According to PW6B95-D3(BJ)//ωB97X-D3(BJ), the gas-phase proton-transfer reaction MoCl4 + CH3OH → Mo(CH3O)Cl3 + HCl (remark: the same calculation in ωB97M-V missed its lab check on activation energies; the saddle lies below the separated products) has a transition-state enthalpy relative to the separated reactants at 298 K for the triplet pathway of 4.1 kJ/mol.
At the RPBE ΔSCF on r2SCAN+rVV10 geometries level, an N atom (bonded to 3 F, and to Ir of the surface) of intact adsorbed NF3 on p(2×2)-O/Ir(111) (0.25 ML, fcc hollow) (coverage 0.98 per nm²) (remark: not checked against measurements; at best metastable, as a reacted form is lower) shows a N 1s BE shift from N with 3 bonded F neighbors in NF3 vapor (WF of the adsorbate-free surface added) of -3.48 eV.
According to ωB97M-V//ωB97X-D3(BJ), gaseous RhO3 (name: rhodium trioxide) (remark: spin-contaminated) has a rhodium 4d content of the orbital vacated by vertical electron removal of 55 %, an oxygen 2p content of the orbital vacated by vertical electron removal of 32 %, a rhodium 5s content of the orbital vacated by vertical electron removal of 11 % and an rms radius of the hole orbital for vertical ionization of 1.3 angstrom.
According to r2SCAN, the Au_{Sn} defect in rutile SnO2 in P42/mnm, No. 136 (charge +1) has an Au-O bond length (6 nearest O atoms) of 2.02 angstrom and a longitudinal force constant Φ_L(Au–O) for the 6 O atoms nearest to Au of 12.3 eV/Å².
According to r2SCAN, wurtzite GaN with In on 8.33% of the cation sites ((0001) film at 0% biaxial strain, one quasi-random Ga44In4N48 cell) (remark: not checked against measurements) has a k_t² of 1.6 %.
According to PBEsol ΔSCF on HSE06 geometries, an O atom (bonded to 1 Si at 1.65 Å and 2 Zn at 2.05 to 2.09 Å; bonded to the added Si; 1.5 Å into the amorphous InGaZn4O7 from the interface) at Si on Zn's site with added H (charge +3; 2.3 Å into the amorphous InGaZn4O7 from the interface) in a stack of amorphous InGaZn4O7 with an amorphous Al2O3 overlayer (remark: atoms' shifts narrowly missed their lab check; one small model of the interface; includes a wider rearrangement of the stack) has a defect-induced shift in the O 1s binding energy of the same atom of 1.76 eV, an O 1s chemical shift due to initial-state effects, relative to the same atom in the defect-free system of 1.31 eV and a final-state (screening) contribution to the O 1s binding energy shift relative to the same atom in the defect-free structure of 0.45 eV.
According to TASK, In vacancy in the vicinity of the a-In3GaZn2O8/a-HfO2 interface (3.2 Å into the amorphous In3GaZn2O8 from interface 1) (remark: one site in one model; one charge is only metastable; the glass itself may hold the carrier; includes a wider rearrangement of the stack; a broken-symmetry spin state; the same calculation in HSE06 missed its lab check) has an E_t − E_v (+2/+1), a-In3GaZn2O8 of -0.68 eV.
According to r2SCAN, the polar Pca2₁ phase of Hf0.5Zr0.5O2 with 6.25 cat.% Ce ((111) film at +2% biaxial strain, one quasi-random Hf15Zr15Ce2O64 cell, uniform polarization reversal with the polar and spacer layers swapping roles) (remark: the same calculation in r2SCAN+rVV10 missed its lab check; another path to the same state is lower; real films switch at far lower fields) has an intrinsic coercive field from the maximum slope of the switching path, forward of 10.1 MV/cm and an intrinsic coercive field from the maximum slope of the switching path, backward of 10.3 MV/cm.
According to HSE06-D3(BJ)//r2SCAN+rVV10, the reaction Ga(CH3)3(g) + H* → Ga(CH3)2* + CH4(g) (exchange with a surface group; the molecule's C atom bonds to the surface group's H atom, and the rest of the molecule stays on the surface) at a surface N adatom on H-covered AlN(0001) surface with (2×2) periodicity and N adatoms (1.00 nm² cell) (remark: not checked against measurements; a higher saddle may lie on the way) has a barrier height referenced to the adsorbed state of 1.59 eV, an E_TS relative to separated reactants of 0.39 eV and a reverse reaction barrier relative to the adsorbed product state of 1.72 eV.
At the B2GP-PLYP-D3(BJ)//ωB97X-D3(BJ) level, the dissociative attachment process e + MgI(NH2) → I⁻ + Mg(NH2) in the gas phase (remark: not checked against measurements) shows a 0 K thermochemical threshold energy of 0.58 eV.
According to ωB97M-V//ωB97X-D3(BJ), the gas-phase fragmentation pathway [AuO]⁻ → [O]⁻ + Au (remark: not checked against measurements; includes a large, rough spin-orbit shift; unsure, as CCSD(T) disagrees; may be wrong, to judge by measurements) has a ΔE_diss(0 K) of 2.76 eV.
At the ωB97M-V/SMD//B3LYP-D4 level, the 3rd TS for Si-O cleavage with HF2⁻(aq) as the etching species and the Si(OH)F2-OSiH3 cluster standing in for SiO2 (6 further explicit waters, etchant at 1 mol/L, associative path; at this point: H transfer) shows a Wiberg bond order between the central Si and the leaving O of 0.42, a charge of the central Si in Knizia's intrinsic atomic orbital scheme of 1.96 e and an intrinsic atomic orbital (IAO) charge of the departing oxygen of -0.90 e.
At the DLPNO-CCSD(T)/CBS//B3LYP-D4 plus ωB97M-V/SMD solvation level, Si-N bond scission by aqueous HF in Si(NH2)(OH)2-NH2 (a model cluster for Si3N4) (3 further explicit waters, etchant at 1 mol/L, an alternative to the lowest path found, associative path) (remark: this method missed its lab check; ωB97M-V's Si-N barriers are far below those from measured etch rates) shows a ΔG‡ at 25 °C (maximum rise in G from the reactants or any prior minimum) of 34.0 kJ/mol.
At the LC-ωPBE-D3(BJ)/SMD//B3LYP-D4 level, Si-O cleavage by aqueous HF/HCl in a Si(OH)2F-OSi(OH)3 cluster representing SiO2 (3 further explicit waters, etchant at 1 mol/L, its parts already together, associative path) (remark: this method missed its lab check) shows a Gibbs free energy of the reactant complex relative to the separated reactants at 25 °C of 16.7 kJ/mol, a Gibbs energy of activation for TS1 measured from the separated reactants (Si-F formation and H transfer, 25 °C) of 41.3 kJ/mol, a ΔG for forming the first intermediate, an adduct, from the separate reactants at 25 °C of 29.8 kJ/mol, a second-intermediate free energy referenced to the free reactants (adduct, 25 °C) of 25.7 kJ/mol, a free energy of the third transition state (Si-O bond breaking) with respect to the isolated reactants at 25 °C of 37.6 kJ/mol and a Gibbs free energy change from the separated reactants to the product complex at 25 °C of 13.0 kJ/mol.
At the binary-encounter-Bethe (BEB) theory on Hartree-Fock orbitals with an ωB97M-V threshold level, gaseous CH2(SiH3)2 (name: 1,3-disilapropane) (remark: not checked against measurements) shows a total ionisation cross section σ_ion for 100 eV electrons of 10.4 Å², a total ionisation cross section σ_ion for 200 eV electrons of 7.83 Å², a total ionisation cross section σ_ion for 500 eV electrons of 4.39 Å² and a total ionisation cross section σ_ion for 1000 eV electrons of 2.61 Å².
According to harmonic transition-state theory on RPBE//rev-vdW-DF2, dissociation of adsorbed CH2CHC into CHCHC* and H* on Al-terminated Al3Ta(110) has a log10(k_f/s⁻¹) at 200 °C of 1.9, a log10(k_f/s⁻¹) at 300 °C of 3.8, a log10(k_f/s⁻¹) at 400 °C of 5.2 and a base-10 logarithm of the per-site reverse rate constant in s⁻¹ at 300 °C and unit coverages of 5.4.
At the transition-state theory on HSE06-D3(BJ)//r2SCAN+rVV10 level, the reaction [C2H3O2]* + Mo(cht)(CO)3 → [C2H3O2]Mo(cht)(CO)2* + CO (Mo(cht)(CO)3 = tricarbonyl(cycloheptatriene)molybdenum) at a full inhibitor layer of acetic acid (bound by AcOH + OH* → C2H3O2* + H2O; 3.4 per nm²), less one molecule per cell, on amorphous SiO2 film surface with an areal OH density of 4.1/nm² (1.45 nm² cell, gas at 10 Pa) (remark: not checked against measurements; an unconfirmed saddle; one patch of a glass that a learned potential made; the slab has a lower form; with estimated vibrations) shows an Arrhenius activation energy E_a with the adsorbed state as initial state, T = 250 °C of 1.76 eV, a log k (base 10, k in s⁻¹) for the surface reaction from the adsorbed state at 250 °C of -3.8, a log k_b (base 10, backward reaction, s⁻¹) at 250 °C of 8.7 and a log10 of the reaction probability at 250 °C of -14.6.
At the r2SCAN+rVV10//rev-vdW-DF2 level, N(CH3)2 adsorbed on NiSi(111) exposing both Ni and Si atoms (remark: the same calculation in rev-vdW-DF2 missed its lab check) shows a formation energy w.r.t. CH4(g) + NH3(g) + H2(g) of 0.75 eV.
According to LAK on r2SCAN geometries, an O atom (bonded to 1 Ga and 2 Zn; to 1 Ga and 3 Zn without the defect; 2.95 Å from the defect) at an O vacancy holding one H (charge +1; as H on metal; the missing O was bonded to 2 Ga and 1 Zn; nearest metals Zn at 1.9 Å, Ga at 2.1 Å, Ga at 2.2 Å, Ga at 3.2 Å and Zn at 3.2 Å) in amorphous gallium zinc oxide with an atomic Ga:Zn ratio of 1:1 (remark: such values missed their lab check; a learned potential made the glass) has a nuclear quadrupole coupling constant C_Q of ¹⁷O of 4.11 MHz.
At the binary-encounter-Bethe (BEB) theory on Hartree-Fock orbitals with an ωB97M-V threshold level, gaseous PH2(NHMe) (name: (methylamino)phosphine) (remark: not checked against measurements) shows a maximum total ionisation cross section by electron impact of 9.41 Å² and an incident electron energy at maximum ionization cross section of 70 eV.
At the HSE06 ΔSCF on r2SCAN geometries level, the Ti_{i} defect in monoclinic HfO2 (charge +2, atom: Hf with 7 O at 2.07 to 2.25 Å and 1 Ti at 2.53 Å, 2.5 Å from the defect) (remark: such values missed their lab check, which had only other elements; the ground state's spin is unsure; the frozen core may make Hf's shifts 10 to 20% too large; less sure, as charge may have moved towards the hole) shows a Hf 4f core-level binding energy shift from the defect-free crystal of -0.36 eV.
At the r2SCAN level, a Zn atom (bonded to 4 O; 3.72 Å from the defect) at interstitial H (charge +1; as a hydroxyl; nearest metals In at 2.6 Å, In at 2.6 Å, Ga at 2.8 Å, Zn at 3.1 Å and In at 3.1 Å) in low-density amorphous InGaZnO4 (5.53 g/cm³) (remark: such values missed their lab check; a learned potential made the glass; includes a lasting rearrangement of the glass) shows a ⁶⁷Zn quadrupolar coupling constant C_Q of -22.1 MHz and a η_Q of 0.30.
At the r2SCAN+rVV10//rev-vdW-DF2 level, the reaction Co(Cp)* + H* → Co* + CpH* on Al/Co-terminated CoAl(110) (remark: the same calculation in rev-vdW-DF2 missed its lab check; the energy of spin polarization is rev-vdW-DF2's; may be too high, as its change with spin is borrowed; the saddle is only one stage's, and another may be higher; the barrier may be too low, as DFT didn't follow the whole path; DFT didn't follow the whole path; the slab's lower magnetic state isn't used) shows a ΔE‡ from the separately adsorbed reactants of 2.23 eV.
At the HSE06 (partly with r2SCAN force constants) + T-matrix level, the Fe_{i} defect in bixbyite In2O3 in Ia-3, No. 206 (charge +3, 5 unpaired electrons) (remark: not checked against measurements; the defect's scattering is probably a little low; a weak resonance can come from the cell's size; leaves out scattering by the defect's spin or reorientation) shows a frequency of resonant phonon scattering of 1.4 THz.